When a surface Hf atom (bonded to 6 O, and to S of the adsorbate; 2.0 Å below the adsorbate-free surface's top heavy atom) beside intact adsorbed EtSH on hydroxylated monoclinic HfO2(-111), with 2.3 terminal OH, 2.3 bridging OH and 2.3 H2O per nm² (coverage 0.76 per nm²) is calculated with r2SCAN ΔSCF on r2SCAN+rVV10 geometries (remark: its lab check passed, but had no case like this; less sure for a transition metal in a compound), the core-level Hf 4f7/2 binding-energy shift (relative to the substrate's own line) is 0.19 eV, the initial-state part of the Hf 4f7/2 shift (relative to the substrate's own line) is 0.16 eV and the final-state (screening) part of the Hf 4f7/2 shift (relative to the substrate's own line) is 0.03 eV.